formula & system & theory & remark & result \\
\hline
acid hydrolysis of the Si–N bond in the silicon nitride cluster model Si(NH2)F2-NHSiH3 by H3O⁺ in aqueous solution & 3 additional explicit water molecules, 1 M etchant, associative mechanism & ωB97M-V/C-PCM//B3LYP-D4 & this method missed its lab check; in ωB97M-V/SMD it lies below a neighboring minimum, so is no barrier from that side & Gibbs energy of the second transition state relative to the separated reactants (H transfer, 25 °C) -8.1 kJ/mol \\
Si–N scission of a water-solvated silicon nitride cluster (Si(NHSiH3)(NH2)2-NH2) by HF in combination with the H3O⁺ cation & 1 M pre-complexed etchant, +3 explicit H2O, associative route & ωB97M-V/C-PCM//B3LYP-D4 & this method missed its lab check; in ωB97M-V/SMD it lies below a neighboring minimum, so is no barrier from that side & Gibbs energy of the second transition state relative to the separated reactants (2 H transfers, 25 °C) -59.3 kJ/mol \\